Computed values

Crystal & Space group & Case & Functional & Result \\
\hline
ZnCu2SiSe4 & #82 & - & PBE & total magnetic moment per atom 0.00 Bohr magnetons per atom \\
HgTi3O & #221 & - & PBEsol & D_calc 8.55 g/cm^3; N(E_F) 1.22 per eV per atom \\
FeMn2Ge & #123 & pair: Fe Mn & PET-OMATPES, in a cluster expansion on structures that the potential relaxed and DFT didn't & disordering temperature T_dis (MLIP-CE) 197 K; temperature at which the structure becomes fully disordered in a cluster expansion trained on machine-learning potential energies 204 K; proportion of antisites at 1000 K predicted by a cluster expansion of machine learning interatomic potential energies 66.7 %; ordering energy from an MLIP-based cluster expansion 8 meV atom⁻¹ \\
stephanite (Ag5SbS4) & - & - & PBE & total magnetic moment per atom 0.00 Bohr magnetons per atom \\
antifluorite Li2Se & #225 & - & HSE06 & calculated band-gap energy 3.82 eV \\
BiLu2O & #129 & - & HSE06 & volume per atom 21.0 A^3/atom \\
FeCs3O3 & #11 & - & r2SCAN+rVV10 & calculated smallest direct band-gap energy E_g,dir 0.86 eV \\
FeTeI7 & #160 & - & PBE & largest local moment 3.46 Bohr magnetons; magnetic polarization J 0.00 T; lowest energy among non-FM spin configurations, referenced to FM -13 meV per magnetic atom \\
UCuAs2 & P4/nmm & - & r2SCAN & formation energy from the elements -0.68 eV/atom \\
RuRbClF4 & #46 & - & r2SCAN & calculated smallest direct band-gap energy E_g,dir 0.36 eV \\
K3B13H16 & #146 & - & G0W0 from r2SCAN & calculated minimum direct band gap (G0W0+SOC) 8.32 eV; calculated energy of the minimum direct gap above E_g in G₀W₀ with SO coupling 0.00 eV \\
Zn(OH)2·3H2O & #9 & - & r2SCAN+rVV10 & total magnetic moment per atom 0.00 Bohr magnetons per atom \\
Li8Sb2O9 & #2 & non-spin-polarized & r2SCAN & formation energy from the elements -2.03 eV/atom \\
InTi3 & #223 & - & r2SCAN & volume per atom 18.1 A^3/atom \\
EuNiO3 & Pnma & - & r2SCAN & largest local moment 6.05 Bohr magnetons; magnetic polarization J 1.52 T; absolute value of the spin polarization at E_F 100 %; lowest energy among non-FM spin configurations, referenced to FM 11 meV per magnetic atom \\
rutile VO2 & - & - & r2SCAN & largest local moment 0.89 Bohr magnetons; magnetic polarization J 0.40 T; absolute value of the spin polarization at E_F 100 %; lowest energy among non-FM spin configurations, referenced to FM 20 meV per magnetic atom \\